Calculated properties

BaSnS2 (space group P21/c, No. 14) / r²SCAN+rVV10 / nearest-neighbour Sn–S distance 2.52 Å / nearest-neighbour Ba–S distance 3.14 Å
Ag7AsS6 (space group P213) / DFT (r2SCAN) / nearest-neighbour As–S distance 2.19 Å / nearest-neighbour Ag–S distance 2.40 Å
Np3O8F2 (space group P-1, No. 2) / r²SCAN+rVV10 / nearest-neighbour Np–O distance 1.76 Å / nearest-neighbour Np–F distance 2.25 Å
HgGeBr4 (space group C2/m) / r²SCAN+rVV10 / nearest-neighbour Ge–Br distance 2.81 Å / nearest-neighbour Hg–Br distance 2.82 Å